Compound & Symmetry & Method & σ$_{a}$/τ (undoped, 600 K) [×10¹⁸ per Ω m s] & σ$_{a}$/τ (undoped, 900 K) [×10¹⁸ per Ω m s] & Conductivity-to-relaxation-time ratio (undoped, c direction, 600 K) [×10¹⁸ per Ω m s] & Conductivity-to-relaxation-time ratio (undoped, c direction, 900 K) [×10¹⁸ per Ω m s] \\
\hline
Cd2TeSe & R3m & HSE06 with spin–orbit coupling & 0.0015 & 0.034 & 0.0011 & 0.026 \\